Simulation summary

Compound, Space group, Theory, Remark, LO phonon frequency at Γ [1/cm]
NiWO₄ (nickel tungsten oxide), P2/c, r2SCAN+D3, the highest of several in any direction; with HSE06's ε∞, 901